Simulation summary

adsorbed NH on TMS-capped α-cristobalite SiO<sub>2</sub>(101), 2.4 O-TMS/nm² and 2.4 OH/nm² (undissociated, 0.61 molecules/nm²) was studied in r2SCAN+rVV10 (remark: one of several forms of this termination; at best metastable, as a reacted form is lower in r2SCAN+rVV10), where its slab deformation energy equals 0.10 eV, its E(adsorbate in adsorbed geometry) − E(relaxed free adsorbate) equals 0.00 eV, its adsorbate-slab interaction energy, excluding deformation energies equals -0.54 eV, its non-local dispersion part of the adsorption energy equals -0.13 eV, its ΔZPE of adsorption equals 0.07 eV and its maximum adsorbate vibrational wavenumber (harmonic approximation) equals 3309 cm^-1.
C<sub>2</sub>H<sub>2</sub> on Si(100)-(2×1) with each dimer atom capped by a single Cl (undissociated, 0.85 molecules/nm²) was studied in r2SCAN+rVV10 (remark: at best metastable, as a reacted form is lower in r2SCAN+rVV10), where its slab deformation energy equals 0.00 eV, its E(adsorbate in adsorbed geometry) − E(relaxed free adsorbate) equals 0.00 eV, its adsorbate-slab interaction energy, excluding deformation energies equals -0.15 eV, its non-local dispersion part of the adsorption energy equals -0.09 eV, its ΔZPE of adsorption equals 0.02 eV and its maximum adsorbate vibrational wavenumber (harmonic approximation) equals 3509 cm^-1.
Si<sub>2</sub>Cl<sub>6</sub> adsorbate on a fluorinated α-Al<sub>2</sub>O<sub>3</sub>(0001) slab, 15.3 bridging F atoms/nm² (undissociated, 0.73 molecules/nm²) was studied in r2SCAN+rVV10, where its slab deformation energy equals 0.00 eV, its E(adsorbate in adsorbed geometry) − E(relaxed free adsorbate) equals 0.07 eV, its adsorbate-slab interaction energy, excluding deformation energies equals -0.48 eV and its non-local dispersion part of the adsorption energy equals -0.39 eV.